Calculated properties

compound; symmetry; functional; heat of formation [eV atom⁻¹]
MgGa2SiAs4; I-42m; DFT-r2SCAN; -0.4